Calculations on a 2D sheet of CdSnSeTe with r²SCAN yield a computed smallest direct gap of 0.457 eV.
With r²SCAN, we obtain for LiScPb2O6 (R3) (remark: doubtful) a hole mass (harmonic mean over directions) of 2.731 m_e.